Calculated properties

- Cu₂Nb (space group P6/mmm), (112̄0) slab, 8.5 Å thick: r2SCAN work function 4.78 eV